Q: What does PBEsol give for the (001) surface plane of orthorhombic Mg$_{6}$SiGe$_{2}$ (Immm, orthorhombic) (6.7 Å slab)?
A: The work function is 4.19 eV.

Q: What does PBEsol give for the (101) surface plane of tetragonal Ru$_{5}$NbTi$_{4}$ (P4/m, tetragonal) (8.4 Å slab)?
A: The work function is 3.82 eV.

Q: What does PBE give for the (11$\bar{2}$0) surface plane of hexagonal GaTi$_{2}$As$_{3}$ (P$\bar{6}$m2, hexagonal) (5.4 Å slab)?
A: The work function is 4.63 eV.

Task: estimate the r²SCAN result for the (110) surface plane of tetragonal Nb$_{2}$TaTiC$_{4}$ (P4mm, tetragonal) (6.6 Å slab).
Answer: work function 3.45 eV

Task: estimate the r2SCAN+SOC result for the (010) surface plane of monoclinic NbTi$_{2}$HfN$_{4}$ (C2/m, monoclinic) (4.6 Å slab).
Answer: work function 3.33 eV

When MoSi2 (I4/mmm) is measured, the work function is 4.73 eV.
Q: What does PBEsol give for the (001) surface of alpha-MoSi2 (I4/mmm) (7.8 Å film)?
A: The work function is 4.46 eV.

Q: What does PBE give for a sheet of PtNiS2 (R3m) (2 layers) (remark: doubtful)?
A: The work function is 5.18 eV.

Task: estimate the r²SCAN result for the (110) surface plane of tetragonal CuAuTi$_{2}$ (P4mm, tetragonal) (4.5 Å slab).
Answer: work function 4.35 eV